DFT (r2SCAN) predicts that tetragonal potassium manganese selenide (KMnSe₂) (space group I4̄m2) (lattice parameters set to KMnTe₂ values) (remark: doubtful: it relaxed to a cell whose proportions differ from the given one's by over 8%; without LO-TO splitting) has a highest phonon wavenumber at q = 0 (without LO–TO splitting) of 200 1/cm.

hybrid DFT (HSE06) gives orthorhombic K₂AuBr₂Cl₂ (space group Cmmm) (biaxial ε_∥ = -0.5%, (001) plane) (remark: without LO-TO splitting) a highest phonon wavenumber at q = 0 (without LO–TO splitting) of 266 1/cm.

MACE-MPA-0+D3(BJ) (machine-learned potential) predicts that GaVO4 (space group I-4) (remark: without LO-TO splitting) has a highest phonon wavenumber at q = 0 (without LO–TO splitting) of 900 1/cm.

DFT (PBEsol) predicts that tetragonal LaAu₂Zn₂ intermetallic (space group I4/mmm) (+1% uniaxial deformation along [001]) (remark: without LO-TO splitting) has a highest phonon wavenumber at q = 0 (without LO–TO splitting) of 164 1/cm.

DFT (r2SCAN) gives rhombohedral NiCu₂In₄ intermetallic (space group R3̄m) (biaxial ε_∥ = +3%, (0001) plane) (remark: without LO-TO splitting) a highest phonon wavenumber at q = 0 (without LO–TO splitting) of 249 1/cm.

DFT (PBEsol) predicts that tetragonal Tl₂SbBi (space group I4̄2d) (remark: without LO-TO splitting) has a highest phonon wavenumber at q = 0 (without LO–TO splitting) of 140 1/cm.

PET-MAD-S 1.6+D3(BJ) (machine-learned potential) gives rhombohedral F (space group R3̄m) (remark: without LO-TO splitting) a highest phonon wavenumber at q = 0 (without LO–TO splitting) of 1004 1/cm.

SevenNet-0 (machine-learned potential) gives 2H-BaNiO3 (space group P63/mmc) (-3% uniaxial strain along [0001], other dimensions held) (remark: without LO-TO splitting) a highest phonon wavenumber at q = 0 (without LO–TO splitting) of 555 1/cm.

DFT (PBEsol) predicts that monoclinic Ba₂CN₂Br₂ (space group C2/m) ((001) in-plane biaxial strain of -1.5%, no out-of-plane cell relaxation) (remark: without LO-TO splitting) has a highest phonon wavenumber at q = 0 (without LO–TO splitting) of 1999 1/cm.

hybrid DFT (HSE06) predicts that cubic palladium silicide (PdSi₂) (space group Fm3̄m) (remark: without LO-TO splitting) has a highest phonon wavenumber at q = 0 (without LO–TO splitting) of 275 1/cm.

PET-OMat-S (machine-learned potential) predicts that Mg2Cu3S4Te (space group R3m) (remark: without LO-TO splitting) has a highest phonon wavenumber at q = 0 (without LO–TO splitting) of 392 1/cm.

DFT (PBEsol) predicts that hexagonal AgScGa intermetallic (space group P6₃/mmc) (remark: without LO-TO splitting) has a highest phonon wavenumber at q = 0 (without LO–TO splitting) of 250 1/cm.

hybrid DFT (HSE06) predicts that Sc2NbZn (space group P4/mmm) (remark: without LO-TO splitting) has a highest phonon wavenumber at q = 0 (without LO–TO splitting) of 226 1/cm.

DFT (r2SCAN) predicts that tetragonal lithium cobalt phosphide (LiCo₂P₂) (space group I4/mmm) (lattice parameters set to MgCo₂P₂ values) (remark: without LO-TO splitting) has a highest phonon wavenumber at q = 0 (without LO–TO splitting) of 491 1/cm.

SevenNet-l3i5 (machine-learned potential) predicts that cubic MgHfRhGa intermetallic (space group F4̄3m) (remark: without LO-TO splitting) has a highest phonon wavenumber at q = 0 (without LO–TO splitting) of 238 1/cm.

DFT (PBEsol) gives rhombohedral mercury gallium bismuth selenide (HgGa₄Bi₄Se) (space group R3m) (remark: without LO-TO splitting) a highest phonon wavenumber at q = 0 (without LO–TO splitting) of 222 1/cm.